Simulation summary

When Al2Mo2AgCu3 (space group P4mm) is calculated with r2SCAN, the density of states N(E) averaged over approximately E_F ± 0.2 eV is 0.411 states/eV per atom.